First-principles data

Calculations on Mo diffusion along the coincidence interface of Cu(111) with β-Si₃N₄(0001) (matched at 9:1 surface cells, rotated by 0°, Si3N4 strained by -0.3% and -0.3%) with RPBE (remark: the same calculation in r2SCAN missed its lab check; an idealized interface) yield a migration barrier of the pair of substitutional Mo and a vacancy on Cu sites (along [-101]) of 0.94 eV, a migration barrier of the pair of substitutional Mo and a vacancy on Cu sites (along [1-21]) of 0.94 eV, a migration barrier of the Mo interstitial or interstitialcy (along [-101]) of 1.73 eV and a migration barrier of the Mo interstitial or interstitialcy (along [1-21]) of 1.73 eV.